DFT results

Compound & Symmetry & Case & Method & Remark & Result \\
\hline
Mo2Re2SSe7 & P3m1 & at 6 GPa & rev-vdW-DF2 & - & density of states within about 0.4 eV of the Fermi level 0.492 states/eV per atom \\
orthorhombic SnZn$_{6}$O$_{7}$ & Imm2, orthorhombic & - & LDA & doubtful & density of states within about 0.4 eV of the Fermi level 0.035 states/eV per atom \\
trigonal MnFePtCo$_{9}$ & P3m1, trigonal & biaxially strained by +2% in the (0001) plane & PBE & - & density of states within about 0.4 eV of the Fermi level 1.275 states/eV per atom; spin polarisation near the Fermi level -54.19 %; largest spin moment on one atom 3.128 μB; energy relative to the unstrained cell 10.30 meV/atom; mean in-plane stress, positive in tension 6.792 GPa \\
hexagonal MgCo$_{6}$P$_{4}$ & P$\bar{6}$m2, hexagonal & - & LDA & - & density of states within about 0.4 eV of the Fermi level 0.588 states/eV per atom \\
orthorhombic TiV$_{2}$NbO$_{8}$ & Cmm2, orthorhombic & - & PBE & - & density of states within about 0.4 eV of the Fermi level 0.374 states/eV per atom; spin polarisation near the Fermi level 88.02 %; largest spin moment on one atom 1.071 μB \\
monoclinic In$_{2}$AlN$_{2}$As & Pm, monoclinic & - & PBEsol & - & density of states within about 0.4 eV of the Fermi level 0.118 states/eV per atom \\
orthorhombic Ta$_{2}$NbCN$_{2}$ & Imm2, orthorhombic & biaxially strained by +1% in the (001) plane & vdW-DF-C09 & - & density of states within about 0.4 eV of the Fermi level 0.242 states/eV per atom \\
lacunar spinel Mo$_{4}$AlS$_{8}$ & F$\bar{4}$3m, cubic & biaxially strained by +0.75% in the (001) plane & PBE & doubtful: the average over energy may be far from the value at the Fermi level itself, and can even change the other way & density of states within about 0.4 eV of the Fermi level 0.373 states/eV per atom \\
tetragonal LaMn$_{4}$Zn$_{8}$ & I4/mmm, tetragonal & using the LaMn$_{4}$Al$_{8}$ cell parameters & PBEsol & - & density of states within about 0.4 eV of the Fermi level 0.877 states/eV per atom; spin polarisation near the Fermi level -37.33 %; largest spin moment on one atom 2.657 μB \\
TiTaC2 & P2/m & -0.75% uniaxial strain along [001] & PBEsol & - & density of states within about 0.4 eV of the Fermi level 0.284 states/eV per atom; energy relative to the unstrained cell 0.935 meV/atom; uniaxial stress, positive in tension -3.676 GPa \\
rhombohedral WMoN$_{2}$ & R3, rhombohedral & biaxially strained by +1.2% in the (11$\bar{2}$0) plane & PBEsol & - & density of states within about 0.4 eV of the Fermi level 0.466 states/eV per atom; energy relative to the unstrained cell 6.818 meV/atom; mean in-plane stress, positive in tension 9.082 GPa \\
hexagonal W$_{6}$AlSiC$_{4}$ & P$\bar{6}$m2, hexagonal & using the Ti$_{6}$AlSiC$_{4}$ cell parameters & r2SCAN & - & density of states within about 0.4 eV of the Fermi level 0.594 states/eV per atom \\
Ti3C2Ge & P63/mmc & -2.4% biaxial strain in the (0001) plane & PBE & - & density of states within about 0.4 eV of the Fermi level 0.323 states/eV per atom; energy relative to the unstrained cell 18.80 meV/atom; mean in-plane stress, positive in tension -10.34 GPa \\
orthorhombic ThReB$_{4}$ & Cmmm, orthorhombic & biaxially strained by -1% in the (001) plane & TPSS & - & density of states within about 0.4 eV of the Fermi level 0.249 states/eV per atom \\
trigonal TiWN$_{2}$ & P3m1, trigonal & - & r2SCAN & - & density of states within about 0.4 eV of the Fermi level 0.331 states/eV per atom; energy relative to the P-6m2 order with 8% unlike pairs -103.2 meV/atom \\
rhombohedral VCoNiSi$_{3}$ & R3m, rhombohedral & uniaxial strain ∥ [0001]: +3.6% & r2SCAN & - & density of states within about 0.4 eV of the Fermi level 0.469 states/eV per atom; energy relative to the unstrained cell 14.18 meV/atom; uniaxial stress, positive in tension 9.454 GPa \\